Simulation summary

Compound & System & Theory & Remark & Result \\
\hline
wurtzite Al0.67Sc0.33N with Si on 12.5% of the cation sites and compensating vacancies on 4.17% of the cation sites & stress-free, one quasi-random Al24Sc16Si6N48 cell, single domain & DFT-PBEsol & not checked against measurements & piezoelectric constant e33 2.30 C/m²; piezoelectric constant e31 -0.51 C/m²; piezoelectric constant e15 -0.28 C/m²; piezoelectric constant e31,f of a clamped film -1.84 C/m² \\
wurtzite AlN with Zr on 6.25% of the cation sites and compensating vacancies on 2.08% of the cation sites & (0001) film at -2% biaxial strain, one quasi-random Al44Zr3N48 cell, single domain & DFT (LDA) & not checked against measurements & piezoelectric constant e33 2.18 C/m²; piezoelectric constant e31 -0.83 C/m²; piezoelectric constant e15 -0.48 C/m²; piezoelectric constant e31,f of a clamped film -1.61 C/m² \\
wz-ZnS with a cation-site Ca concentration of 16.7% & zero stress, one Zn$_{40}$Ca$_{8}$S$_{48}$ special quasirandom structure (SQS), single-domain & DFT (r2SCAN) & not checked against measurements; functionals disagree widely & piezoelectric constant e33 0.72 C/m² \\
ZrO$_{2}$:(Sc,F) in the polar Pca2₁ phase, 6.25% cation-site Sc and 3.12% anion-site F & no applied stress, random alloy modelled by one Zr$_{30}$Sc$_{2}$O$_{62}$F$_{2}$ SQS, single-domain, axis convention: 1 the longest axis, 3 parallel to P on the fluorite-referenced branch & DFT (LDA) & not checked against measurements & piezoelectric constant e33 -1.62 C/m²; piezoelectric constant e31 -1.18 C/m²; piezoelectric constant e32 -1.64 C/m²; piezoelectric constant e15 -0.20 C/m²; piezoelectric constant e24 0.70 C/m² \\
Hf$_{0.5}$Zr$_{0.5}$O$_{2}$:Sr (Pca2₁, 6.25% cation-site substitution, 3.12% of O sites vacant for charge balance) & biaxially strained (+2%) (111) film, one Hf$_{15}$Zr$_{15}$Sr$_{2}$O$_{62}$ special quasi-random supercell, monodomain state, direction 1 the long axis and direction 3 the polar axis, with P measured from fluorite & DFT (r2SCAN) & not checked against measurements; the polar phase is strongly distorted & piezoelectric constant e33 -1.67 C/m²; piezoelectric constant e31 -2.22 C/m²; piezoelectric constant e32 -2.27 C/m²; piezoelectric constant e15 -0.46 C/m²; piezoelectric constant e24 0.48 C/m² \\
Al$_{0.75}$Sc$_{0.25}$N in the wurtzite structure with 2.08% of its cations and 2.08% of its nitrogen atoms removed to form compensating vacancies & zero stress, one Al$_{35}$Sc$_{12}$N$_{47}$ special quasirandom structure (SQS), single-domain & hybrid DFT (HSE06) & - & piezoelectric constant e33 2.49 C/m²; piezoelectric constant e31 -0.61 C/m²; piezoelectric constant e15 -0.22 C/m²; piezoelectric constant e31,f of a clamped film -2.02 C/m² \\
ZrO$_{2}$:(Ta,N) in the polar Pca2₁ phase, 12.5% cation-site Ta and 6.25% anion-site N & no applied stress, random alloy modelled by one Zr$_{28}$Ta$_{4}$O$_{60}$N$_{4}$ SQS, single-domain, axis convention: 1 the longest axis, 3 parallel to P on the fluorite-referenced branch & DFT (LDA) & not checked against measurements & piezoelectric constant e33 -1.53 C/m²; piezoelectric constant e31 -1.36 C/m²; piezoelectric constant e32 -1.66 C/m²; piezoelectric constant e15 -0.27 C/m²; piezoelectric constant e24 0.83 C/m² \\
HfO$_{2}$ (polar orthorhombic, Pca2_1) co-doped with Y on 6.25% and Ti on 3.12% of cation sites, with charge-compensating vacancies on 1.56% of the O sublattice & no applied stress, random alloy modelled by one Hf$_{29}$Y$_{2}$TiO$_{63}$ SQS, single-domain, axis convention: 1 the longest axis, 3 parallel to P on the fluorite-referenced branch & DFT (r2SCAN) & not checked against measurements & piezoelectric constant e33 -1.18 C/m²; piezoelectric constant e31 -1.91 C/m²; piezoelectric constant e32 -1.42 C/m²; piezoelectric constant e15 -0.24 C/m²; piezoelectric constant e24 0.65 C/m² \\
polar orthorhombic (Pca21) ZrO2 with Y on 12.5% of the cation sites and W on 6.25% of the cation sites & stress-free, one quasi-random Zr26Y4W2O64 cell, single domain, axis 1 the long one and 3 along the polarization as counted from fluorite & r2SCAN+rVV10 & not checked against measurements & piezoelectric constant e33 -1.88 C/m²; piezoelectric constant e31 -2.06 C/m²; piezoelectric constant e32 -1.96 C/m²; piezoelectric constant e15 -0.31 C/m²; piezoelectric constant e24 0.67 C/m² \\
Al/V co-substituted Pca2₁ HfO$_{2}$ (Al on 3.12% of cation sites, V on 3.12% of cation sites) & no applied stress, random alloy modelled by one Hf$_{30}$AlVO$_{64}$ SQS, single-domain, axis convention: 1 the longest axis, 3 parallel to P on the fluorite-referenced branch & DFT (r2SCAN) & not checked against measurements & piezoelectric constant e33 -1.59 C/m²; piezoelectric constant e31 -2.92 C/m²; piezoelectric constant e32 -1.69 C/m²; piezoelectric constant e15 -0.62 C/m²; piezoelectric constant e24 0.77 C/m² \\
wurtzite ZnO with In on 4.17% of the cation sites and compensating vacancies on 2.08% of the cation sites & stress-free, one quasi-random Zn45In2O48 cell, single domain & DFT-PBEsol & not checked against measurements; the gap is narrow, which makes responses unsure & piezoelectric constant e33 1.78 C/m²; piezoelectric constant e31 -0.55 C/m²; piezoelectric constant e15 -0.49 C/m²; piezoelectric constant e31,f of a clamped film -1.57 C/m² \\
wurtzite-structure AlN containing 4.17 at.% beryllium and 4.17 at.% hafnium relative to total cations & zero stress, one Al$_{44}$Be$_{2}$Hf$_{2}$N$_{48}$ special quasirandom structure (SQS), single-domain & DFT (LDA) & not checked against measurements & piezoelectric constant e33 1.79 C/m²; piezoelectric constant e31 -0.66 C/m²; piezoelectric constant e15 -0.34 C/m²; piezoelectric constant e31,f of a clamped film -1.29 C/m² \\
wz-AlN with a cation-site Y concentration of 33.3% & (0001) monodomain film, in-plane biaxial strain +3%, a single quasi-random Al$_{32}$Y$_{16}$N$_{48}$ configuration & DFT (r2SCAN) & not checked against measurements & piezoelectric constant e33 2.46 C/m²; piezoelectric constant e31 -0.57 C/m²; piezoelectric constant e15 -0.19 C/m²; piezoelectric constant e31,f of a clamped film -1.92 C/m² \\
ZrO$_{2}$:Y (Pca2₁, 6.25% cation-site substitution, 1.56% of O sites vacant for charge balance) & biaxially strained (-2%) (001) film, one Zr$_{30}$Y$_{2}$O$_{63}$ special quasi-random supercell, monodomain state, direction 1 the long axis and direction 3 the polar axis, with P measured from fluorite & DFT (r2SCAN) & not checked against measurements; functionals disagree widely & piezoelectric constant e33 -0.68 C/m² \\
wz-GaN with a cation-site Gd concentration of 33.3% & zero stress, one Ga$_{32}$Gd$_{16}$N$_{48}$ special quasirandom structure (SQS), single-domain & DFT-PBEsol & not checked against measurements & piezoelectric constant e33 1.62 C/m²; piezoelectric constant e31 -0.65 C/m²; piezoelectric constant e15 -0.35 C/m²; piezoelectric constant e31,f of a clamped film -1.51 C/m² \\
ZrO$_{2}$:Lu (Pca2₁, 6.25% cation-site substitution, 1.56% of O sites vacant for charge balance) & biaxially strained (0%) (001) film, one Zr$_{30}$Lu$_{2}$O$_{63}$ special quasi-random supercell, monodomain state, direction 1 the long axis and direction 3 the polar axis, with P measured from fluorite & r2SCAN+rVV10 & not checked against measurements & piezoelectric constant e33 -1.43 C/m²; piezoelectric constant e31 -1.25 C/m²; piezoelectric constant e32 -1.71 C/m²; piezoelectric constant e15 -0.18 C/m²; piezoelectric constant e24 0.71 C/m² \\
wurtzite-structure AlN containing 8.33 at.% calcium and 8.33 at.% silicon relative to total cations & zero stress, one Al$_{40}$Ca$_{4}$Si$_{4}$N$_{48}$ special quasirandom structure (SQS), single-domain & hybrid DFT (HSE06) & not checked against measurements & piezoelectric constant e33 1.51 C/m²; piezoelectric constant e31 -0.53 C/m²; piezoelectric constant e15 -0.37 C/m²; piezoelectric constant e31,f of a clamped film -1.05 C/m² \\
Hf$_{0.5}$Zr$_{0.5}$O$_{2}$ (polar orthorhombic, Pca2_1) co-doped with Gd on 12.5% and Ge on 6.25% of cation sites, with charge-compensating vacancies on 3.12% of the O sublattice & no applied stress, random alloy modelled by one Hf$_{13}$Zr$_{13}$Gd$_{4}$Ge$_{2}$O$_{62}$ SQS, single-domain, axis convention: 1 the longest axis, 3 parallel to P on the fluorite-referenced branch & hybrid DFT (HSE06) & not checked against measurements & piezoelectric constant e33 -0.49 C/m²; piezoelectric constant e31 -0.39 C/m²; piezoelectric constant e32 -0.65 C/m²; piezoelectric constant e15 0.21 C/m²; piezoelectric constant e24 0.91 C/m² \\
ferroelectric Pca21-phase Hf$_{0.75}$Zr$_{0.25}$O$_{2}$ with uncompensated V_O (4.69% of O sites) & no applied stress, random alloy modelled by one Hf$_{24}$Zr$_{8}$O$_{61}$ SQS, single-domain, axis convention: 1 the longest axis, 3 parallel to P on the fluorite-referenced branch & r2SCAN+rVV10 & not checked against measurements & piezoelectric constant e33 -1.76 C/m²; piezoelectric constant e31 -1.32 C/m²; piezoelectric constant e32 -1.47 C/m²; piezoelectric constant e15 -0.18 C/m²; piezoelectric constant e24 0.63 C/m² \\
wurtzite-structure AlN containing 12.5 at.% lithium and 12.5 at.% phosphorus relative to total cations & zero stress, one Al$_{36}$Li$_{6}$P$_{6}$N$_{48}$ special quasirandom structure (SQS), single-domain & DFT (LDA) & not checked against measurements & piezoelectric constant e33 1.84 C/m²; piezoelectric constant e31 -0.70 C/m²; piezoelectric constant e15 -0.41 C/m²; piezoelectric constant e31,f of a clamped film -1.49 C/m² \\
HfO$_{2}$:Sr (Pca2₁, 3.12% cation-site substitution, 1.56% of O sites vacant for charge balance) & biaxially strained (0%) (001) film, one Hf$_{31}$SrO$_{63}$ special quasi-random supercell, monodomain state, direction 1 the long axis and direction 3 the polar axis, with P measured from fluorite & r2SCAN+rVV10 & not checked against measurements & piezoelectric constant e33 -1.39 C/m²; piezoelectric constant e31 -1.47 C/m²; piezoelectric constant e32 -1.54 C/m²; piezoelectric constant e15 -0.24 C/m²; piezoelectric constant e24 0.55 C/m² \\
wz-GaN with a cation-site B concentration of 16.7% & (0001) monodomain film, in-plane biaxial strain +2%, a single quasi-random Ga$_{40}$B$_{8}$N$_{48}$ configuration & DFT (LDA) & not checked against measurements & piezoelectric constant e33 1.05 C/m²; piezoelectric constant e31 0.00 C/m²; piezoelectric constant e15 -0.05 C/m²; piezoelectric constant e31,f of a clamped film -0.24 C/m² \\
ferroelectric Pca21-phase Hf$_{0.25}$Zr$_{0.75}$O$_{2}$ with uncompensated V_O (3.12% of O sites) & no applied stress, random alloy modelled by one Zr$_{24}$Hf$_{8}$O$_{62}$ SQS, single-domain, axis convention: 1 the longest axis, 3 parallel to P on the fluorite-referenced branch & DFT-PBEsol & not checked against measurements & piezoelectric constant e33 -1.83 C/m²; piezoelectric constant e31 -1.38 C/m²; piezoelectric constant e32 -1.62 C/m²; piezoelectric constant e15 -0.23 C/m²; piezoelectric constant e24 0.74 C/m² \\
Hf$_{0.5}$Zr$_{0.5}$O$_{2}$:Sc (Pca2₁, 6.25% cation-site substitution, 1.56% of O sites vacant for charge balance) & biaxially strained (+2%) (111) film, one Hf$_{15}$Zr$_{15}$Sc$_{2}$O$_{63}$ special quasi-random supercell, monodomain state, direction 1 the long axis and direction 3 the polar axis, with P measured from fluorite & DFT (r2SCAN) & not checked against measurements & piezoelectric constant e33 -1.26 C/m²; piezoelectric constant e31 -2.77 C/m²; piezoelectric constant e32 -1.89 C/m²; piezoelectric constant e15 -0.42 C/m²; piezoelectric constant e24 0.69 C/m² \\
wz-AlN with a cation-site Lu concentration of 50% & zero stress, one Al$_{24}$Lu$_{24}$N$_{48}$ special quasirandom structure (SQS), single-domain & DFT (r2SCAN) & not checked against measurements & piezoelectric constant e33 2.62 C/m²; piezoelectric constant e31 -0.65 C/m²; piezoelectric constant e15 -0.13 C/m²; piezoelectric constant e31,f of a clamped film -2.56 C/m² \\
ZrO$_{2}$:(Sc,Cl) in the polar Pca2₁ phase, 3.12% cation-site Sc and 1.56% anion-site Cl & no applied stress, random alloy modelled by one Zr$_{31}$ScO$_{63}$Cl SQS, single-domain, axis convention: 1 the longest axis, 3 parallel to P on the fluorite-referenced branch & r2SCAN+rVV10 & not checked against measurements & piezoelectric constant e33 -1.73 C/m²; piezoelectric constant e31 -1.78 C/m²; piezoelectric constant e32 -1.98 C/m²; piezoelectric constant e15 -0.30 C/m²; piezoelectric constant e24 0.70 C/m² \\
Hf$_{0.5}$Zr$_{0.5}$O$_{2}$ (polar orthorhombic, Pca2_1) co-doped with Y on 3.12% and Sc on 3.12% of cation sites, with charge-compensating vacancies on 1.56% of the O sublattice & no applied stress, random alloy modelled by one Hf$_{15}$Zr$_{15}$YScO$_{63}$ SQS, single-domain, axis convention: 1 the longest axis, 3 parallel to P on the fluorite-referenced branch & DFT (LDA) & not checked against measurements & piezoelectric constant e33 -1.46 C/m²; piezoelectric constant e31 -0.95 C/m²; piezoelectric constant e32 -1.36 C/m²; piezoelectric constant e15 -0.12 C/m²; piezoelectric constant e24 0.74 C/m² \\
Sc/Ta co-substituted Pca2₁ ZrO$_{2}$ (Sc on 12.5% of cation sites, Ta on 12.5% of cation sites) & no applied stress, random alloy modelled by one Zr$_{24}$Sc$_{4}$Ta$_{4}$O$_{64}$ SQS, single-domain, axis convention: 1 the longest axis, 3 parallel to P on the fluorite-referenced branch & DFT (r2SCAN) & not checked against measurements & piezoelectric constant e33 -1.55 C/m²; piezoelectric constant e31 -2.45 C/m²; piezoelectric constant e32 -1.97 C/m²; piezoelectric constant e15 -0.41 C/m²; piezoelectric constant e24 0.69 C/m² \\
Gd/Nb co-substituted Pca2₁ ZrO$_{2}$ (Gd on 3.12% of cation sites, Nb on 3.12% of cation sites) & no applied stress, random alloy modelled by one Zr$_{30}$GdNbO$_{64}$ SQS, single-domain, axis convention: 1 the longest axis, 3 parallel to P on the fluorite-referenced branch & DFT (LDA) & not checked against measurements & piezoelectric constant e33 -1.83 C/m²; piezoelectric constant e31 -1.32 C/m²; piezoelectric constant e32 -1.74 C/m²; piezoelectric constant e15 -0.19 C/m²; piezoelectric constant e24 0.81 C/m² \\
polar orthorhombic (Pca21) Hf0.5Zr0.5O2 with Y on 6.25% of the cation sites and compensating vacancies on 1.56% of the O sites & (111) film at +1% biaxial strain, one quasi-random Hf15Zr15Y2O63 cell, single domain, axis 1 the long one and 3 along the polarization as counted from fluorite & DFT-PBEsol & not checked against measurements & piezoelectric constant e33 -1.16 C/m²; piezoelectric constant e31 -1.50 C/m²; piezoelectric constant e32 -1.51 C/m²; piezoelectric constant e15 -0.23 C/m²; piezoelectric constant e24 0.71 C/m² \\
wz-AlN with a cation-site B concentration of 16.7% & (0001) monodomain film, in-plane biaxial strain +1%, a single quasi-random Al$_{40}$B$_{8}$N$_{48}$ configuration & DFT-PBEsol & not checked against measurements & piezoelectric constant e33 1.67 C/m²; piezoelectric constant e31 -0.49 C/m²; piezoelectric constant e15 -0.10 C/m²; piezoelectric constant e31,f of a clamped film -1.04 C/m² \\
ZrO$_{2}$:Ba (Pca2₁, 3.12% cation-site substitution, 1.56% of O sites vacant for charge balance) & biaxially strained (-2%) (001) film, one Zr$_{31}$BaO$_{63}$ special quasi-random supercell, monodomain state, direction 1 the long axis and direction 3 the polar axis, with P measured from fluorite & DFT-PBEsol & not checked against measurements; functionals disagree widely & piezoelectric constant e33 -0.98 C/m² \\